Computed values

InNa$_3$O$_8$P$_2$ (C2/m), (001) face, top layer half a plane of Na, then O by DFT-r2SCAN → outer atoms move out from slab middle (Na) -0.26 Å
Li2LaTa2O7 (I4/mmm), (101) surface, ending in half a plane of La over O by DFT-r2SCAN → outer atoms move out from slab middle (La) -0.28 Å